First-principles data

PBEsol predicts that FePt4Zn (P4/mmm) has an elastic constant C13 of 192.2 GPa, an elastic constant C33 of 312.8 GPa, an elastic constant C44 of 98.95 GPa, a largest spin moment on one atom of 2.922 μB, a magnetocrystalline anisotropy (positive for an easy axis) of 0.604 meV/atom and a magnetocrystalline anisotropy per volume (positive for an easy axis) of 6.850 MJ/m³.
LDA gives SrGeS2 (P4/mmm) an elastic constant C13 of 17.01 GPa, an elastic constant C33 of 158.5 GPa, an elastic constant C44 of 19.46 GPa, a Poisson's ratio (Hill average) of 0.261, a longitudinal speed of sound in a polycrystal of 5.237 km/s and a transverse speed of sound in a polycrystal of 2.980 km/s.
PBEsol predicts that NpOs2Si2 (I4/mmm) has an elastic constant C13 of 148.7 GPa, an elastic constant C33 of 299.2 GPa, an elastic constant C44 of 73.59 GPa, a largest spin moment on one atom of 3.263 μB, a Poisson's ratio (Hill average) of 0.348 and a longitudinal speed of sound in a polycrystal of 4.524 km/s.
PBEsol gives wurtsalt ZnZrN2 an elastic constant C13 of 98.96 GPa, an elastic constant C33 of 355.5 GPa, an elastic constant C44 of 51.00 GPa, a Poisson's ratio (Hill average) of 0.307, a longitudinal speed of sound in a polycrystal of 6.966 km/s and a transverse speed of sound in a polycrystal of 3.675 km/s.
rVV10 predicts that MoS2 (R-3m) (in the NbS2 lattice) has an elastic constant C13 of 4.90 GPa, an elastic constant C33 of 38.63 GPa, an elastic constant C44 of 6.87 GPa and a Poisson's ratio (Hill average) of 0.188.
BLYP predicts that NbAg2 (P6/mmm) has an elastic constant C13 of 48.05 GPa, an elastic constant C44 of 24.52 GPa, a Poisson's ratio (Hill average) of 0.324, a longitudinal speed of sound in a polycrystal of 4.380 km/s, a transverse speed of sound in a polycrystal of 2.233 km/s and an elastic Debye temperature of 282.2 K.
PBEsol gives Al7PSb6 (I-4m2) an elastic constant C13 of 43.23 GPa, an elastic constant C33 of 83.15 GPa, an elastic constant C44 of 38.19 GPa, a Poisson's ratio (Hill average) of 0.276, a Vickers hardness (empirical estimate) of 4.561 GPa and a longitudinal speed of sound in a polycrystal of 4.912 km/s.
r2SCAN predicts that TaCoNi2 (P4/mmm) has an elastic constant C13 of 181.2 GPa, an elastic constant C33 of 390.4 GPa, an elastic constant C44 of 149.4 GPa, a Poisson's ratio (Hill average) of 0.286, a longitudinal speed of sound in a polycrystal of 5.798 km/s and a transverse speed of sound in a polycrystal of 3.176 km/s.